reactant complex of the gas-phase ligand exchange PtH(MeCp)(CH3)2 + BH3 → PtH2(MeCp)(CH3) + BH2CH3, spin singlet; ωB97X-D3(BJ); r_Pt–C (bond cleaved in the reaction): 2.06 angstrom; Mayer bond order of the reaction's scissile Pt–C bond: 0.96; r_B–H (bond cleaved in the reaction): 1.20 angstrom; Mayer bond order of the reaction's scissile B–H bond: 0.98; distance between the Pt and H atoms that become bonded in the reaction: 2.86 angstrom; Mayer bond order of the new Pt–H bond made by the reaction: 0.00
GaN capped with Si3N4 on its polar surfaces, N vacancy (charge -1; 3.4 Å into the amorphous Si3N4 from the interface at the Ga face (0001) of GaN; nearest its centre are Si at 1.3 Å, Si at 1.7 Å and Si at 1.8 Å) in a stack; PBEsol on HSE06 geometries (remark: atoms' shifts narrowly missed their lab check; one small model of the interface); change in initial-state Si 2p binding energy caused by the defect at one atom 1.3 Å from its centre: -0.20 eV; change in initial-state Si 2p binding energy caused by the defect at one atom 1.7 Å from its centre: -1.17 eV; change in initial-state Si 2p binding energy caused by the defect at one atom 1.8 Å from its centre: -1.03 eV; change in initial-state N 1s binding energy caused by the defect at one atom 2.5 Å from its centre: -0.11 eV; change in initial-state N 1s binding energy caused by the defect at one atom 2.7 Å from its centre: -0.61 eV; defect-induced ΔEB(N 1s) (initial state, averaged over 3 atoms 2.8 Å from the defect center, lower of 2 distinct values there): -0.41 eV